{"compound": "reaction Mo((CH3)3CN)(NH2)* → Mo((CH3)3CNH)(NH)* on Mo/N-terminated β-Mo2N(001)", "method": "harmonic transition-state theory on rev-vdW-DF2", "remark": "this method missed its lab check on barriers; the program warned about an electronic state; a much lower path may exist", "log10 of the forward rate constant in s⁻¹ (200 °C)": -13.4, "log10 of the forward rate constant in s⁻¹ (300 °C)": -8.7, "log10 of the forward rate constant in s⁻¹ (400 °C)": -5.5}
{"compound": "amorphous SiO2 with 4.1 OH/nm²", "system": "tetrakis(ethylmethylamido)hafnium adsorbed on a full inhibitor layer of bis(dimethylamino)dimethylsilane (bound by SiMe2(NMe2)2 + H* → SiC4H12N* + C2H7N; 2.1 per nm²), A = 1.45 nm² per cell", "method": "transition-state theory on r2SCAN+rVV10", "remark": "not checked against measurements; one patch of a glass that a learned potential made; the slab has a lower form; with estimated vibrations", "log10 of the rate constant of molecular desorption in s⁻¹ (150 °C)": 12.4}
{"compound": "hydroxylated (-111) surface of monoclinic ZrO2, with 4.5 bridging OH groups per nm²", "system": "reaction C4H12NOSi* + H2O → C4H13NOSi + OH* at a full inhibitor layer of bis(dimethylamino)dimethylsilane (bound by SiMe2(NMe2)2 + H* → SiC4H12N* + C2H7N; 2.3 per nm²), 1.33 nm² supercell, gas pressure 10 Pa", "method": "transition-state theory on rev-vdW-DF2//r2SCAN+rVV10", "remark": "r2SCAN+rVV10 missed its lab check on layers' densities and losses", "Arrhenius activation energy of desorption of the gaseous product (250 °C) [eV]": 1.14, "log10 of the rate constant of desorption of the gaseous product in s⁻¹ (250 °C)": 6.9}
{"compound": "low-density amorphous InGaZnO4 (5.24 g/cm³)", "system": "O atom (bonded to 2 In and 1 Ga; 3.76 Å from the defect) at an O vacancy holding one H (charge +1; as H on metal; the missing O was bonded to 2 Ga and 1 Zn; nearest metals Ga at 1.8 Å, Ga at 2.1 Å, Zn at 2.7 Å, In at 3.6 Å and In at 3.9 Å)", "method": "HSE06 on r2SCAN geometries", "remark": "such values missed their lab check; a learned potential made the glass", "quadrupole coupling C_Q of ¹⁷O [MHz]": 5.93}
{"compound": "Co", "space_group": "P63/mmc", "system": "randomly placed interstitial C atoms, 6.2 per 100 lattice sites, begun with parallel moments", "method": "LDA on PBEsol geometries", "mean size of an atom's magnetic moment [μB]": 1.31, "largest size of an atom's magnetic moment [μB]": 1.66}
{"compound": "oxidative attack of HOCl on the Si–Si bond of SiH2(SiH3)–SiH3 (a cluster representing silicon) in water", "system": "+3 explicit H2O, 1 M etchant, 1-step oxidation", "method": "LC-ωPBE-D3(BJ)/SMD//B3LYP-D4", "remark": "this method missed its lab check; the change with temperature is unreliable", "log10 of the Eyring rate per bond in s⁻¹ (80 °C, 1 mol/L of etchant)": -8.1}
{"compound": "Zr(O)H2⁺(g) dissociating from its rearranged geometry to Zr(O)H⁺(g) and H(g)", "method": "ωB97M-V//ωB97X-D3(BJ)", "remark": "not checked against measurements", "dissociation energy at 0 K [eV]": 2.62}
{"compound": "α-quartz GeO2", "space_group": "P3121", "system": "B on Ge's site, charge +1, spin 1, about C1 symmetry, nucleus: O with 1 B at 1.44 Å and 1 Ge at 1.81 Å, 2.41 Å from the atom with the most spin", "method": "DD-PBE0 on HSE06 geometries", "remark": "a lower, rearranged state exists; the sign means little, as η is near 1", "quadrupole coupling eQVzz/h of ¹⁷O [MHz]": 5.62}